Computed values

Task: estimate the HSE06 result for the Mg_{Ti}-Al_{Ti} associate in anatase titania (remark: the host may rearrange around Al_Ti–Mg_Ti(+1); a lower state of Al_Ti–Mg_Ti(+1) may be missing).
Answer: total magnetisation (charge state +1) 2 μB